Simulation summary

Within rev-vdW-DF2, the surface reaction Rh(CH2CHCH2)(CO)2_ads → Rh(CO)2_ads + CH2CHCH2_ads on Rh(111) with an O precoverage of 7.9 × 10¹⁴ atoms/cm² (1.01 nm² cell) (remark: the layer rearranges into a higher form than its reference, and a lower one may exist; the search may have missed a lower arrangement of the layer; DFT didn't follow the whole path) is found to have a stretched Rh-C bond length in the TS geometry (bond breaking) of 2.36 Å, a magnitude of the imaginary vibrational wavenumber at the saddle point, slab kept rigid of 119 cm^-1, a net Bader charge of the adsorbate at the transition state of 0.10 e and a zero-point energy correction to the forward activation energy of -0.04 eV.